First-principles data

MgHg₃S₄ (I-42m) by r2SCAN+rVV10 → calculated bandgap 0.8 eV
CsTl₃Zn₂B₄O₁₀ (P-1) by HSE06 hybrid DFT → calculated bandgap 4.0 eV
Cu₂Ta₂Re₂O₁₁Te₂ (I4/mmm) by r2SCAN meta-GGA → calculated bandgap 0.0 eV
gamma-Ca₃(PO₄)₂ by HSEsol → calculated bandgap 7.5 eV
Ba₂AlTaO₆ (Fm-3m), start: r²SCAN by GW (G0W0 from r2SCAN) → calculated bandgap 5.7 eV
CsCuMo₃O₁₀ (Pnma) by r2SCAN+U → calculated bandgap 1.1 eV
Nb5V7O30 (P2) by DD-r2SCANH with spin-orbit coupling → calculated bandgap 3.4 eV
M'-type GdTaO₄ by HSE06 hybrid DFT → calculated bandgap 5.7 eV